Computed values

Compound & Symmetry & Functional & Calculated minimum direct energy gap [eV] \\
\hline
Mg4Zn4P12ON24 & Cm & HSE06 & 3.83 \\